{"formula": "monoclinic PdAg2", "sg": "C2/m", "xc": "GGA-PBEsol", "shortest distance between two atoms [Å]": 2.775}
{"formula": "monoclinic Ta4WTiC6", "sg": "C2/m", "xc": "GGA-PBE", "shortest distance between two atoms [Å]": 2.197}
{"formula": "monoclinic ordered SnSe0.5Te0.5", "sg": "C2/m", "xc": "GGA-PBEsol", "shortest distance between two atoms [Å]": 2.984}
{"formula": "InCu3O2", "sg": "P2", "xc": "GGA-PBE", "shortest distance between two atoms [Å]": 1.827}
{"formula": "monoclinic yttrium(III) oxide", "sg": "C2/m", "xc": "GGA-PBEsol", "shortest distance between two atoms [Å]": 2.174}
{"formula": "monoclinic ordered Hf0.5Zr0.5Se2", "sg": "P2_1/m", "xc": "r²SCAN", "shortest distance between two atoms [Å]": 2.664}
{"formula": "monoclinic SrCu2N2", "sg": "P2/m", "xc": "GGA-PBEsol", "shortest distance between two atoms [Å]": 1.833}
{"formula": "monoclinic AuBiTe4", "sg": "P2/m", "xc": "GGA-PBEsol", "shortest distance between two atoms [Å]": 2.721}
{"formula": "monoclinic ordered W0.5Mo0.5GeSi", "sg": "C2/m", "xc": "GGA-PBE", "shortest distance between two atoms [Å]": 2.643}
{"formula": "monoclinic HfTi2N3", "sg": "C2/c", "xc": "GGA-PBEsol", "shortest distance between two atoms [Å]": 2.114}
{"formula": "CaCdF4", "sg": "C2/m", "xc": "GGA-PBEsol", "shortest distance between two atoms [Å]": 2.338}
{"formula": "monoclinic Ga2AlNP2", "sg": "Cm", "xc": "GGA-PBE", "shortest distance between two atoms [Å]": 1.895}